formula, symmetry, case, functional, remark, result
diamond cubic silicon, -, "Mg_i center, net spin 0 μB at charge +2 and 1 μB at charge +1", HSE06, depends on the cell's size, configuration-coordinate difference ΔQ between the q = +2 and q = +1 equilibrium geometries 0.22 amu^½ Å; largest atomic displacement between the +2 and +1 charge states 0.01 Å
m-hafnia, -, "Na_Hf center, net spin 2 μB at charge +1 and 1 μB at charge 0", r²SCAN, the same atoms are lower as another defect; one charge would lose its carrier to a band, configuration-coordinate difference ΔQ between the q = +1 and q = 0 equilibrium geometries 4.09 amu^½ Å; largest atomic displacement between the +1 and 0 charge states 0.53 Å
beta-silicon nitride, -, "As_Si center, net spin 1 μB at charge 0 and 0 μB at charge -1, in a metastable form at charge 0", DD-r2SCAN, it has rearranged away from the named sites; one charge is never the lowest (negative U), configuration-coordinate difference ΔQ between the q = 0 and q = -1 equilibrium geometries 1.06 amu^½ Å; largest atomic displacement between the 0 and -1 charge states 0.11 Å
wurtzite gallium nitride, "P63mc, No. 186", "Ni_Ga center, net spin 3 μB at charge 0 and 2 μB at charge -1", DD-r2SCAN, -, configuration-coordinate difference ΔQ between the q = 0 and q = -1 equilibrium geometries 1.07 amu^½ Å; largest atomic displacement between the 0 and -1 charge states 0.13 Å
quartz (silica), "P3221, No. 154", "As_O center, net spin 0 μB at charge +3 and 1 μB at charge +2", r²SCAN, it has rearranged away from the named sites; an unsure charge correction; a lower state was found, configuration-coordinate difference ΔQ between the q = +3 and q = +2 equilibrium geometries 6.10 amu^½ Å; largest atomic displacement between the +3 and +2 charge states 0.57 Å
IGZO, "P2/m, No. 10", "Ga_Zn–V_O, with its cations ordered, on the O site with 3 In + 1 Zn neighbours at a mean 2.12 Å, net spin 0 μB at charge +3 and 1 μB at charge +2", r²SCAN, one charge is never the lowest (negative U); the pair isn't bound at some charges, configuration-coordinate difference ΔQ between the q = +3 and q = +2 equilibrium geometries 3.42 amu^½ Å; largest atomic displacement between the +3 and +2 charge states 0.17 Å
interstitial H near the interface of SiO2 on Si(110), -, "2.2 Å into the Si from interface 1, bonded to 2 Si at charge +1, bonded to 1 Si at charge -1", HSE06, one site in one model; this method missed its lab check; includes rebonding, configuration-coordinate difference ΔQ between the +1 and -1 charge states 4.2 amu^½ Å
4H-silicon carbide, "P63mc, No. 186", "Ni_Si center, on the hexagonal site of Si, net spin 2 μB at charge 0 and 3 μB at charge -1", HISS, -, configuration-coordinate difference ΔQ between the q = 0 and q = -1 equilibrium geometries 0.68 amu^½ Å; largest atomic displacement between the 0 and -1 charge states 0.05 Å
an O vacancy near the interface of SiO2 on Si0.75Ge0.25(110) strained to Si, -, "5.5 Å into the amorphous SiO2 from interface 2, at a site bonded to 2 Si", HSE06, one site in one model; one charge is only metastable; this method missed its lab check; includes rebonding, configuration-coordinate difference ΔQ between the +1 and 0 charge states 13.7 amu^½ Å
a-Al2O3/a-SiO2 interface with a nearby oxygen vacancy, -, "2.1 Å into the amorphous Al2O3 from interface 1, at a site bonded to 3 Al", HSE06, one site in one model; an unsure charge correction; a lower structure may be missing; this method missed its lab check; includes rebonding, configuration-coordinate difference ΔQ between the +2 and 0 charge states 18.0 amu^½ Å
baddeleyite (zirconium dioxide), -, "Te_O center, on the O site with 3 Zr neighbours at a mean 2.09 Å, net spin 0 μB at charge 0 and 1 μB at charge -1", r²SCAN, -, configuration-coordinate difference ΔQ between the q = 0 and q = -1 equilibrium geometries 1.58 amu^½ Å; largest atomic displacement between the 0 and -1 charge states 0.15 Å
w-aluminum nitride, -, "Zr_Al center, net spin 0 μB at charge +1 and 1 μB at charge 0", DD-r2SCAN, -, configuration-coordinate difference ΔQ between the q = +1 and q = 0 equilibrium geometries 1.73 amu^½ Å; largest atomic displacement between the +1 and 0 charge states 0.15 Å
zinc-blende SiGe, F-43m, "vacancy of Ge next to interstitial F, an ordered alloy, net spin 2 μB at charge -1 and 1 μB at charge -2", HSE06, the spin is unsure, configuration-coordinate difference ΔQ between the q = -1 and q = -2 equilibrium geometries 2.83 amu^½ Å; largest atomic displacement between the -1 and -2 charge states 0.16 Å
diamond (carbon), -, "Ge_C–V_C, net spin 2 μB at charge 0 and 1 μB at charge -1", DD-r2SCAN, -, configuration-coordinate difference ΔQ between the q = 0 and q = -1 equilibrium geometries 0.22 amu^½ Å; largest atomic displacement between the 0 and -1 charge states 0.02 Å
zinc-blende gallium phosphide, -, "Au_Ga center, net spin 3 μB at charge +1 and 2 μB at charge 0", HSE06, the spin is unsure, configuration-coordinate difference ΔQ between the q = +1 and q = 0 equilibrium geometries 2.55 amu^½ Å; largest atomic displacement between the +1 and 0 charge states 0.12 Å
ZB indium phosphide, -, "Li_In center, net spin 1 μB at charge -1 and 0 μB at charge -2", HSE06, -, configuration-coordinate difference ΔQ between the q = -1 and q = -2 equilibrium geometries 3.06 amu^½ Å; largest atomic displacement between the -1 and -2 charge states 0.24 Å
α-aluminum oxide, -, "S_O center, net spin 1 μB at charge +1 and 0 μB at charge 0", HISS, one charge is never the lowest (negative U), configuration-coordinate difference ΔQ between the q = +1 and q = 0 equilibrium geometries 1.36 amu^½ Å; largest atomic displacement between the +1 and 0 charge states 0.14 Å